Simulation summary

Q: What does PBE+SOC give for hcp Hf in P63/mmc (+1.5% shear strain between [0001] and [11-20])?
A: The near-Fermi-level density of states (DOS, window half-width ≈ 0.2 eV) is 0.803 states/eV per atom and the ⟨v$_{F}$⟩ is 3.744 10⁵ m/s.

Q: What does DFT (LDA) give for Ti2NbC2N in I4mm?
A: The near-Fermi-level density of states (DOS, window half-width ≈ 0.2 eV) is 0.344 states/eV per atom.